DFT results

Task: estimate the r2SCAN meta-GGA result for B2 PdY.
Answer: plasma energy ħω_p 6.54 eV, Fermi velocity v_F (rms) 7.83 ×10⁵ m/s and ρλ 9.06 ×10⁻¹⁶ Ω m²

Q: What does r2SCAN meta-GGA give for Y2RhSn2 intermetallic (C2/m)?
A: The plasma energy ħω_p is 2.81 eV, the Fermi velocity v_F (rms) is 3.89 ×10⁵ m/s, the ρλ is 26.4 ×10⁻¹⁶ Ω m², the lowest plasma frequency ω_p is 2.23 eV, the maximum plasma energy ħω_p is 3.43 eV and the ρ_0λ along the best axis is 20.0 ×10⁻¹⁶ Ω m².

Q: What does r2SCAN meta-GGA give for V5Mn4P4 (I4/m)?
A: The plasma energy ħω_p is 1.77 eV, the Fermi velocity v_F (rms) is 1.50 ×10⁵ m/s, the ρλ is 25.2 ×10⁻¹⁶ Ω m², the lowest plasma frequency ω_p is 1.65 eV, the maximum plasma energy ħω_p is 1.98 eV and the ρ_0λ along the best axis is 20.8 ×10⁻¹⁶ Ω m².

Q: What does r2SCAN meta-GGA give for CaSc5S6 (C2/m)?
A: The plasma energy ħω_p is 4.40 eV, the Fermi velocity v_F (rms) is 5.52 ×10⁵ m/s, the ρλ is 15.0 ×10⁻¹⁶ Ω m², the lowest plasma frequency ω_p is 3.78 eV, the maximum plasma energy ħω_p is 4.94 eV and the ρ_0λ along the best axis is 12.2 ×10⁻¹⁶ Ω m².

Task: estimate the r2SCAN meta-GGA result for Y5Ir4Pd (P4/mmm).
Answer: plasma energy ħω_p 4.18 eV, Fermi velocity v_F (rms) 6.20 ×10⁵ m/s, ρλ 19.5 ×10⁻¹⁶ Ω m², lowest plasma frequency ω_p 3.55 eV, maximum plasma energy ħω_p 5.20 eV and ρ_0λ along the best axis 14.2 ×10⁻¹⁶ Ω m²

Task: estimate the r2SCAN meta-GGA result for Pd3Zn3Al intermetallic (R-3m).
Answer: plasma energy ħω_p 4.92 eV, Fermi velocity v_F (rms) 7.29 ×10⁵ m/s, ρλ 15.5 ×10⁻¹⁶ Ω m², lowest plasma frequency ω_p 4.84 eV, maximum plasma energy ħω_p 5.08 eV and ρ_0λ along the best axis 15.0 ×10⁻¹⁶ Ω m²

Q: What does r2SCAN meta-GGA give for LaGa2Al6 (P4/mmm)?
A: The plasma energy ħω_p is 5.96 eV, the Fermi velocity v_F (rms) is 7.59 ×10⁵ m/s, the ρλ is 11.4 ×10⁻¹⁶ Ω m², the lowest plasma frequency ω_p is 4.67 eV, the maximum plasma energy ħω_p is 6.52 eV and the ρ_0λ along the best axis is 10.1 ×10⁻¹⁶ Ω m².

Q: What does r2SCAN meta-GGA give for iron aluminum silicide (Fe8Al2Si) (C2/m)?
A: The plasma energy ħω_p is 5.08 eV, the Fermi velocity v_F (rms) is 4.50 ×10⁵ m/s, the ρλ is 10.9 ×10⁻¹⁶ Ω m², the lowest plasma frequency ω_p is 4.83 eV, the maximum plasma energy ħω_p is 5.30 eV and the ρ_0λ along the best axis is 9.46 ×10⁻¹⁶ Ω m².